DFT results

## parallel bilayer of ZrS2 on H-MoTe2 midway between AbA BcA and AbA CaB stacking, atomic planes listed from the bottom, A/B/C for anions, layers strained to share one in-plane unit cell
r2SCAN+rVV10 results
remark: not checked against measurements; rough, as the gap is nearly or fully closed
energy difference ΔE with respect to the AbA BcA stacking order: 27.54 meV per unit cell
vertical distance between the nearest atomic planes of adjacent layers: 3.392 Å
potential step (top vacuum minus bottom vacuum): -269.2 mV